Crystal	Space group	Case	Theory	Remark	Result	measured
Hg5S2Te3	Imm2	-	PBEsol	-	formation energy per atom -0.15 eV/atom	-
ZrCuAg2	I-4m2	-	r²SCAN-L	-	formation energy per atom 0.03 eV/atom	-
Na2CsNbO4	#121	-	PBEsol	-	min. optical phonon freq. at Γ (imag. as negative) 92.44 cm⁻¹; average high-frequency dielectric constant 3.013; directionally averaged long-wavelength refractive index 1.736; birefringence Δn (n_e − n_o) 0.015	-
BaHgAsH	#129	-	HSE06	doubtful: it relaxed to a cell whose proportions differ from the given one's by over 8%	min. optical phonon freq. at Γ (imag. as negative) -30.01 cm⁻¹	-
Sc2Ag2AlIn	#6	-	optB88-vdW	-	computed electronic band gap 0.00 eV	-
ordered Ta3Te1.5S0.5	#38	-3% uniaxial strain parallel to [010]	HSE06+D3(BJ)	-	computed electronic band gap 0.00 eV	-
BeMn3Te4	#156	-	PBEsol	not the ground state	isotropic aggregate V_S 1.579 km/s; θ_D^el 173.9 K	-
zinc-blende BP	F-43m	+1% uniaxial strain along [110]	WC	-	elastic strain energy 1.210 meV per atom; stress along the uniaxial loading direction (positive for tension) 3.728 GPa	-
L21 NbCo2Al	-	ε_biax = +1.6% in the (001) plane	PBEsol	-	total magnetic moment per atom 0.50 Bohr magnetons per atom	unstrained NbCo2Al (Fm-3m): saturation moment per atom 0.338 μB (at 4.2 or 5 K)
CuAgSi2N2O2	#6	-	TASK	-	electron effective mass m* 0.43 m0	-
Sc2HfInC	#123	-	r2SCAN	without LO-TO splitting	maximum zone-center phonon frequency (no LO-TO splitting) 547 cm⁻¹	-
PtAg3	#221	+1% uniaxial strain parallel to [111]	MS-PBEl	-	DOS within ~0.2 eV of E_F 0.338 states/eV per atom; Fermi velocity averaged over the Fermi surface 8.371 10⁵ m/s; elastic strain energy 0.640 meV per atom; stress along the uniaxial loading direction (positive for tension) 1.413 GPa	-
In4As2NP	#8	+1% uniaxial strain parallel to [001]	PBEsol	-	average volume per atom 23.9 A^3/atom	-
SiGeS2Se2	#164	-	rVV10	-	average volume per atom 21.3 A^3/atom	-
MoRu	#59	-	RPA@r²SCAN	doubtful: it includes the strain energy of another functional's geometry	formation energy per atom 0.12 eV/atom	-
KTlS	#156	lattice parameters set to RbTlS values	rSCAN	-	computed lowest direct band-gap energy E_dir 1.875 eV	-
Na2ZnSnSe4	#121	-	PET-OMat-S (machine-learned potential)	-	elastic tensor component C44 2.90 GPa; maximum zone-centre vibrational frequency of the computational cell 230.9 cm⁻¹; VRH Poisson's ratio 0.400	-
Cu3Ir4Pb2	#164	-	r²SCAN+SOC	-	DOS within ~0.2 eV of E_F 0.459 states/eV per atom	-
MgZn5S4Se2	P3m1	-	HSE06	-	computed electronic band gap 2.81 eV	-
Zr6C5	#12	-	r²SCAN+SOC	-	formation energy per atom -1.03 eV/atom	-
Al2Sc2Zr	I4/mmm	-	r²SCAN+SOC	-	DOS within ~0.2 eV of E_F 0.914 states/eV per atom	-
Ta3AlC2	P63/mmc	+1.5% uniaxial strain along [1-100], other dimensions held	PBEsol	without LO-TO splitting	maximum zone-center phonon frequency (no LO-TO splitting) 694 cm⁻¹	-
VNi2Si2	I4/mmm	-	PET-OMat-S (machine-learned potential)	-	compression modulus 179 GPa	-
Mg5Zr3	#139	-	MS2	-	average volume per atom 21.9 A^3/atom	-